Computed values

Calculations on Zn in an interstitial position (Znᵢ) in hexagonal lanthanum sesquioxide in P-3m1 with DFT-r2SCAN yield a net atomic charge of Zn from Bader analysis, defect charge state -1 of -0.19 e. Calculations on Zn on Mo's site in 2H-MoTe2 in P63/mmc with r2SCAN+rVV10 yield a net atomic charge of Zn from Bader analysis, defect charge state +2 of 0.46 e and a net atomic charge of Zn from Bader analysis, defect charge state -2 of 0.43 e.